HfMg$_{4}$O$_{8}$Ti in P$\bar{1}$ was studied in GGA-PBEsol, where its orientationally averaged effective hole mass (harmonic average) equals 0.869 m₀.
AsH$_{4}$Rb in C2 was studied in r²SCAN, where its orientationally averaged effective hole mass (harmonic average) equals 0.915 m₀.
Within r²SCAN, AsO$_{8}$Sc$_{2}$V in I$\bar{4}$ (-1% [001] uniaxial strain) (remark: doubtful) is found to have an orientationally averaged effective hole mass (harmonic average) of 2.516 m₀.
Within r2SCAN+rVV10, BiFeO$_{3}$ in P4mm (uniaxial ε_[100] = +3%, ε$_{⊥}$ = 0) (remark: doubtful) is found to have an orientationally averaged effective hole mass (harmonic average) of 2.964 m₀.
α-MoTe$_{2}$ (+1.5% biaxial strain parallel to (11$\bar{2}$0)) was studied in rVV10, where its orientationally averaged effective hole mass (harmonic average) equals 1.453 m₀, its strain energy equals 3.061 meV/atom and its mean in-plane stress (negative in compression) equals 1.188 GPa.
Within r²SCAN, Li$_{7}$O$_{6}$Ta in R3 (under +3% shear between [11$\bar{2}$0] and [1$\bar{1}$00]) is found to have an orientationally averaged effective hole mass (harmonic average) of 1.215 m₀, a strain energy of 1.482 meV/atom and a shear stress τ of 1.694 GPa.
Within MS1, As$_{6}$BiRb$_{3}$Se$_{12}$ in P$\bar{3}$ is found to have an orientationally averaged effective hole mass (harmonic average) of 2.517 m₀.
Cs$_{2}$O$_{6}$PtTe in P$\bar{3}$m1 was studied in revTPSS (remark: doubtful), where its orientationally averaged effective hole mass (harmonic average) equals 5.299 m₀.
Within r²SCAN, BiGeI$_{6}$Tl in P312 is found to have an orientationally averaged effective hole mass (harmonic average) of 0.496 m₀.
Within r²SCAN, BrCu$_{2}$Ga$_{4}$IS$_{6}$ in P1 (under 3 GPa pressure) (remark: doubtful) is found to have an orientationally averaged effective hole mass (harmonic average) of 1.120 m₀.
Within HSE, Ca$_{3}$Nb$_{2}$O$_{8}$ in R$\bar{3}$m (remark: doubtful) is found to have an orientationally averaged effective hole mass (harmonic average) of 1.805 m₀.
SbSc$_{3}$Se$_{6}$ in P2$_{1}$/m was studied in rev-vdW-DF2, where its orientationally averaged effective hole mass (harmonic average) equals 0.609 m₀.